DFT results

compound; case; theory; remark; optical effective mass along c (undoped host with as many electrons in rigid bands) [m_e]; optical effective mass perpendicular to c (undoped host with as many electrons in rigid bands) [m_e]
wurtzite CdS (P6₃mc) in which 2.78% of the S sites hold Br, a dopant density of 5.5×10²⁰ cm⁻³; periodic array of neutral dopants, at the undoped r2SCAN+rVV10 lattice, no spin-orbit coupling; TASK on r2SCAN geometries; the same calculation in HSE06 missed its lab check; 0.366; 0.413